Simulation summary

1. Ta on Ni's site in amorphous Ni55W45, mean over sites: r²SCAN (remark: this method missed its lab check; a learned potential made the glass; only 1 site gave a value; sites were chosen for an easy hop of the host's atom) Q − Q_self for the vacancy hop, with Ni as the self-diffusing atom (barrier difference less binding) -0.80 eV